Simulation summary

| Formula | Theory | Remark | E_m(Si_Ir–V_Ir) along [1-10] [eV] | E_m(Si_Ir–V_Ir) along [33-2] [eV] |
|---|---|---|---|---|
| boundary diffusion of Si in fcc Ir along the Σ11 (113)[1-10] symmetric tilt boundary | RPBE | the same calculation in r2SCAN missed its lab check | 1.38 | 1.84 |